Calculated properties

r2SCAN+rVV10 run on densified vitreous SiO2, one HF molecule, bottleneck geometry for a single cell: centre to nearest atom of the empty glass 1.87 Å, ring composition 10 Si and 10 O, shortest guest–glass separation H···O 1.58 Å (remark: not checked against measurements; the glass is a bond-switching model) finished: overall permeation barrier along the optimal minimum-energy path (MEP) through the glass, referenced to the isolated gas species = 0.70 eV, ETS − E_min for diffusion (TS: highest point of the easiest path through the glass, min: lowest-energy site) = 1.22 eV, zero-point vibrational energy correction to the permeation barrier height = 0.08 eV